Calculated properties

Formula & Space group & Theory & Result \\
\hline
MgSe & R-3m & r2SCAN+rVV10 & layer electron affinity 2.74 eV; layer thickness between outermost nuclei 3.21 Å; layer strain when freed 0.0 %; layer spacing in the crystal 7.19 Å; shortest contact between layers 3.98 Å \\
TlHg2PuBr8 & P-1 & r2SCAN+rVV10 & layer electron affinity 4.72 eV; layer net moment 5 μB per formula unit; layer thickness between outermost nuclei 4.37 Å; layer spacing in the crystal 6.24 Å; shortest contact between layers 3.14 Å \\
NpO2(SeO3) & P21/m & r2SCAN+rVV10 & layer electron affinity 5.71 eV; layer thickness between outermost nuclei 3.22 Å; layer spacing in the crystal 5.26 Å; shortest contact between layers 2.87 Å \\
Bi2Ge2Se5 & P-3m1 & r2SCAN+rVV10 & layer electron affinity 4.77 eV; layer thickness between outermost nuclei 13.49 Å; layer strain when freed -0.2 %; layer spacing in the crystal 16.31 Å; shortest contact between layers 3.69 Å \\
Mn2Br3F & C2/m & r2SCAN+U+rVV10 & layer electron affinity 3.06 eV; layer thickness between outermost nuclei 4.39 Å; layer spacing in the crystal 6.95 Å; shortest contact between layers 3.71 Å \\
UO2(SeO3) & P2_1/m & r2SCAN+rVV10 & layer electron affinity 5.01 eV; layer thickness between outermost nuclei 3.20 Å; layer spacing in the crystal 5.27 Å; shortest contact between layers 2.86 Å \\
MgSb2Te4 & R-3m & r2SCAN+rVV10 & layer electron affinity 3.93 eV; layer thickness between outermost nuclei 10.71 Å; layer strain when freed -0.3 %; layer spacing in the crystal 13.75 Å; shortest contact between layers 3.94 Å \\
PtGe2Te2S2 & C2/m & r2SCAN+rVV10 & layer electron affinity 4.90 eV; layer thickness between outermost nuclei 5.97 Å; layer spacing in the crystal 7.76 Å; shortest contact between layers 3.55 Å \\
MgSiS3 & P21/m & r2SCAN+rVV10 & layer electron affinity 4.16 eV; layer thickness between outermost nuclei 7.51 Å; layer strain when freed 0.0 %; layer spacing in the crystal 10.21 Å; shortest contact between layers 3.63 Å \\
P2TeS8 & C2/m & r2SCAN+rVV10 & layer electron affinity 4.86 eV; layer thickness between outermost nuclei 3.29 Å; layer spacing in the crystal 5.31 Å; shortest contact between layers 3.35 Å \\
ordered PdTe0.5Se1.5 & C2/m & r2SCAN+rVV10 & layer electron affinity 4.84 eV; layer thickness between outermost nuclei 3.20 Å; layer spacing in the crystal 4.96 Å; shortest contact between layers 3.15 Å \\
SrAu2F12 & P-4m2 & r2SCAN+rVV10 & layer electron affinity 7.85 eV; layer thickness between outermost nuclei 7.62 Å; layer strain when freed -7.0 %; layer spacing in the crystal 6.50 Å; shortest contact between layers 2.70 Å \\
Sr5Bi2Te2S6 & P-3m1 & r2SCAN+rVV10 & layer electron affinity 4.05 eV; layer thickness between outermost nuclei 24.39 Å; layer strain when freed 0.0 %; layer spacing in the crystal 27.58 Å; shortest contact between layers 4.02 Å \\
ScTeBr & Pmmn & r2SCAN+rVV10 & layer electron affinity 4.49 eV; layer thickness between outermost nuclei 5.83 Å; layer strain when freed 0.0 %; layer spacing in the crystal 7.92 Å; shortest contact between layers 3.99 Å \\
C14H16MnN2O6 & P2_1/c & r2SCAN+rVV10 & layer electron affinity 1.86 eV; layer net moment 5 μB per formula unit; layer thickness between outermost nuclei 6.62 Å; layer spacing in the crystal 5.55 Å; shortest contact between layers 1.70 Å \\
NiTeSe2 & P2_1 & r2SCAN+rVV10 & layer electron affinity 4.01 eV; layer thickness between outermost nuclei 2.59 Å; layer spacing in the crystal 4.22 Å; shortest contact between layers 3.29 Å \\
AgAu2PS4 & I222 & r2SCAN+rVV10 & layer electron affinity 3.60 eV; layer thickness between outermost nuclei 2.63 Å; layer spacing in the crystal 4.48 Å; shortest contact between layers 3.41 Å \\
SbAsSe3 & Pnma & r2SCAN+rVV10 & layer electron affinity 4.29 eV; layer thickness between outermost nuclei 6.34 Å; layer spacing in the crystal 6.93 Å; shortest contact between layers 3.39 Å \\
Mn2VI6 & C2/m & r2SCAN+U+rVV10 & layer electron affinity 3.22 eV; layer net moment 13 μB per formula unit; layer thickness between outermost nuclei 3.36 Å; layer strain when freed 0.0 %; layer spacing in the crystal 6.83 Å; shortest contact between layers 4.23 Å \\
GeAt2 & P-3m1 & r2SCAN+rVV10 & layer electron affinity 3.76 eV; layer thickness between outermost nuclei 3.63 Å; layer strain when freed 0.0 %; layer spacing in the crystal 7.03 Å; shortest contact between layers 4.22 Å \\
HfNI & R-3m & r2SCAN+rVV10 & layer electron affinity 4.06 eV; layer thickness between outermost nuclei 6.92 Å; layer strain when freed 0.0 %; layer spacing in the crystal 10.49 Å; shortest contact between layers 4.16 Å \\
TlInGe2Cl8 & P-1 & r2SCAN+rVV10 & layer electron affinity 3.15 eV; layer thickness between outermost nuclei 5.60 Å; layer spacing in the crystal 6.23 Å; shortest contact between layers 3.37 Å \\
PbIF & P4/nmm & r2SCAN+rVV10 & layer electron affinity 4.13 eV; layer thickness between outermost nuclei 6.11 Å; layer strain when freed -0.9 %; layer spacing in the crystal 8.91 Å; shortest contact between layers 4.19 Å \\
HfNCl & R-3m & r2SCAN+rVV10 & layer electron affinity 4.30 eV; layer thickness between outermost nuclei 6.22 Å; layer strain when freed 0.0 %; layer spacing in the crystal 9.22 Å; shortest contact between layers 3.65 Å \\
C7H4N3OTl & P-1 & r2SCAN+rVV10 & layer electron affinity 2.65 eV; layer thickness between outermost nuclei 11.93 Å; layer spacing in the crystal 10.97 Å; shortest contact between layers 2.33 Å \\
C17H13CuN3O6 & C2 & r2SCAN+rVV10 & layer electron affinity 3.37 eV; layer net moment 1 μB per formula unit; layer thickness between outermost nuclei 9.10 Å; layer spacing in the crystal 4.44 Å; shortest contact between layers 1.79 Å \\
Pb2ZnO2Br2 & C2/m & r2SCAN+rVV10 & layer electron affinity 2.54 eV; layer thickness between outermost nuclei 3.97 Å; layer spacing in the crystal 6.62 Å; shortest contact between layers 3.65 Å \\
NbTe2 & P6_3/mmc & r2SCAN+rVV10 & layer electron affinity 5.10 eV; layer net moment 1 μB per formula unit; layer thickness between outermost nuclei 3.66 Å; layer strain when freed 0.0 %; layer spacing in the crystal 7.04 Å; shortest contact between layers 4.01 Å \\
Sb4O5F2 & P21/c & r2SCAN+rVV10 & layer electron affinity 2.89 eV; layer thickness between outermost nuclei 5.20 Å; layer spacing in the crystal 5.72 Å; shortest contact between layers 3.04 Å \\
Bi2HgO4 & C2/m & r2SCAN+rVV10 & layer electron affinity 2.63 eV; layer thickness between outermost nuclei 3.15 Å; layer spacing in the crystal 5.17 Å; shortest contact between layers 2.75 Å \\
TlReO2F4 & P-42_1m & r2SCAN+rVV10 & layer electron affinity 5.61 eV; layer thickness between outermost nuclei 8.49 Å; layer strain when freed 1.9 %; layer spacing in the crystal 10.13 Å; shortest contact between layers 2.94 Å \\
BaSbSe2F & P-1 & r2SCAN+rVV10 & layer electron affinity 4.03 eV; layer thickness between outermost nuclei 10.59 Å; layer spacing in the crystal 13.72 Å; shortest contact between layers 3.67 Å \\